DFT results

Task: estimate the r²SCAN result for bcc Mo(100) under a thin melt-quenched Al2O3 layer (layer of 50 atoms per nm², mean of 2 samples, 159 Å² surface cell) (remark: a learned potential made the layer; the bare face reconstructs in this cell).
Answer: mean Mo-Al bond length between added atoms and the substrate 2.95 Å and mean Mo-O bond length between added atoms and the substrate 2.16 Å